| crystal | space group | method | mixing energy relative to GaN and GaAs in the P63mc structure [meV atom⁻¹] |
|---|---|---|---|
| Ga<sub>6</sub>As<sub>5</sub>N | No. 157 | PW91 | 78.88 |